First-principles data

formula & symmetry & case & theory & average distance from Hf to its 12 nearest neighbors [Å] \\
\hline
Sc6HfZr & P-1 & 2 + 2 superlattice & r²SCAN & 3.220 \\